Simulation summary

A surface Cu atom (bonded to 9 Cu, and to C of the adsorbate; 0.1 Å above the adsorbate-free surface's top heavy atom; one of 3 alike) beside reacted ZnMe2 (split into CH3Zn (on Cu) and CH3 (on Cu)) on bare Cu(111) (coverage 1.14 per nm²) was studied in RPBE ΔSCF on r2SCAN+rVV10 geometries (remark: its lab check passed, but had no case like this; other products may be lower), where its copper 2p3/2 electron binding energy below the Fermi level after calibration against a single experimental peak equals 932.64 eV and its Cu 2p3/2 core-level shift with respect to the substrate line equals -0.17 eV.